the reaction Zn(C2H5)(hfac)* → Zn(hfac)* + C2H5* on Ir(111), hfac: hexafluoroacetylacetonate
functional: RPBE//rev-vdW-DF2
remark: the reactant is unbound in this method, so this means little
Ea from the adsorbed reactant: 0.12 eV